Calculated properties

Formula, Space group, System, Functional, Remark, Highest optical phonon frequency at Γ [1/cm]
Na2Te5, C2/m, -, SevenNet-l3i5 (machine-learned potential), without LO-TO splitting, 136
F6InKNaRb, F-43m, -, PBEsol+D3(BJ)-ATM, without LO-TO splitting, 523
YB, Cmcm, -, GGA-PBEsol, without LO-TO splitting, 978
Au8CrZr, P4/m, -, GGA-PBEsol, without LO-TO splitting, 187
SiH3Br, Cmc21, -, MACE-MPA-0+D3(BJ) (machine-learned potential), without LO-TO splitting, 2199
ordered HgS0.5Se0.5, P-4m2, -, r²SCAN, without LO-TO splitting, 252
HfNa2O6Te, R-3, -, HSE, without LO-TO splitting, 885
PbCdSe2, P3m1, -, r²SCAN+rVV10, without LO-TO splitting, 218
Ba4PoTe3, Pm-3m, -, r²SCAN+D3(BJ), without LO-TO splitting, 102
Bi3S3O2, I4/mmm, "+3% uniaxial strain along [100], other dimensions held", r²SCAN+D3(BJ), without LO-TO splitting, 520
CY2 electride, R-3m, "biaxial ε∥ = +1.6%, (0001) plane", LDA, without LO-TO splitting, 384
B3V2, Cmcm, -, MACE-MPA-0 (machine-learned potential), without LO-TO splitting, 910
Al4P4SZn, R3m, -, MACE-MPA-0 (machine-learned potential), without LO-TO splitting, 435
Al2Se4Te, I4/m, -3% uniaxial strain parallel to [110], SOGGA, without LO-TO splitting, 402
Ag2CdGeS4, I-42m, "[100] axis strained by +2%, remaining dimensions unchanged", r²SCAN, without LO-TO splitting, 361
ordered GeS1.5Te0.5, Pmn2_1, -, rVV10, without LO-TO splitting, 365
AlSCl, P3m1, +1% uniaxial strain along [1-100], LDA, without LO-TO splitting, 576
NiRhZn2, P4/mmm, -, PET-OMat-S (machine-learned potential), without LO-TO splitting, 262
Cd3Zn3SeTe5, P3m1, -, r²SCAN, without LO-TO splitting, 218
CuPd2Sn4, R-3m, "+5.4% shear, axes [0001] and [1-100]", GGA-PBEsol, without LO-TO splitting, 222
In2NP, P3m1, "biaxial ε∥ = -0.75%, (0001) plane", GGA-PBEsol, without LO-TO splitting, 526
B2NP, R3m, +3% biaxial strain in the (10-10) plane, r²SCAN, without LO-TO splitting, 931
LaLuAg2Cu2Zn6, Imm2, -1.6% biaxial strain in the (010) plane, r²SCAN, without LO-TO splitting, 250
AsB5P3Sb, R3m, "+5.4% shear, axes [1-100] and [0001]", PET-OMat-S (machine-learned potential), without LO-TO splitting, 781
CSi7Sn2, R3m, "+1.5% (0001) biaxial strain, out-of-plane dimension fixed", GGA-PBEsol, without LO-TO splitting, 708
Pt4S3Se7Sn, P3m1, -, GFN1-xTB (tight binding), without LO-TO splitting, 278
HfN4W4Zr3, I4mm, -, r²SCAN, without LO-TO splitting, 574
HfN2OTi, I4mm, -, SevenNet-0 (machine-learned potential), without LO-TO splitting, 707
K2LiYI6, R3, -, GGA-PBEsol, without LO-TO splitting, 193
Mo2S8TaW, P3m1, "+1.5% (0001) biaxial strain, out-of-plane dimension fixed", r²SCAN+D3(BJ), without LO-TO splitting, 456
LaLiSTe, P3m1, -, LDA+SOC, without LO-TO splitting, 383
IrMoPtW, Pmmm, -, PET-OMat-S (machine-learned potential), without LO-TO splitting, 180